Calculated properties

r²SCAN run on Sc4Ru2CuSn (R-3m, #166) finished: shear modulus of elasticity = 38.0 GPa, Young's modulus of elasticity = 103 GPa, Poisson's ratio = 0.36, ρ = 6.57 g cm⁻³, bulk modulus B = 120 GPa, universal anisotropic index = 0.77
r2SCAN+rVV10 run on RbNaS (P4/nmm, #129) finished: shear modulus of elasticity = 13.1 GPa, Young's modulus of elasticity = 33.7 GPa, Poisson's ratio = 0.29, ρ = 2.86 g cm⁻³, bulk modulus B = 26.3 GPa, universal anisotropic index = 0.46
r²SCAN run on Rh3CuAl4 (Pmmm, #47) finished: shear modulus of elasticity = 68.9 GPa, Young's modulus of elasticity = 185 GPa, Poisson's ratio = 0.34, ρ = 7.56 g cm⁻³, bulk modulus B = 191 GPa, universal anisotropic index = 4.4
r²SCAN run on Sr4Bi2O9 (P21/c) finished: shear modulus of elasticity = 51.0 GPa, Young's modulus of elasticity = 132 GPa, Poisson's ratio = 0.29, ρ = 6.55 g cm⁻³, bulk modulus B = 105 GPa, universal anisotropic index = 0.21